At the HSE12 level, KNa4CuO2Se (P4/mmm) shows a calculated lowest direct bandgap of 3.290 eV.
At the r2SCAN meta-GGA level, Al2Si2S3O3 (P1) shows a lowest zone-centre optic mode frequency (negative when imaginary) of 179.8 cm-1, an average electronic part of the relative permittivity of 4.881 and a zero-frequency electronic refractive index (directional average) of 2.209.
At the HSE06 hybrid DFT level, Cd5S3Te2 (Imm2, #44) shows an average electron effective mass of 0.13 mₑ.
According to PET-OMat-S (machine-learned potential), InNbCu4 (F-43m) has a heat of formation of 0.1 eV atom⁻¹.
At the r2SCAN+D3(BJ) level, FeTaCSe2 (P3m1) shows a volume per atom of 16 A^3/atom.
According to DD-r2SCANH, C40 CrSi2 (+4.5% uniaxial deformation along [11-20], cell otherwise fixed) has a calculated lowest direct bandgap of 0.911 eV. Experiment gives unstrained CrSi2 (P6222) a smallest direct gap of 0.67 eV (optical absorption).
According to HSE06 hybrid DFT, Mg8Cu2AlZn (P422) (-1% uniaxial strain along [001]) has a calculated band-gap energy of 0.0 eV.
According to HSE06+D3(BJ), Ta2Fe2Te5Se (Pm, #6) has a calculated band-gap energy of 0.0 eV.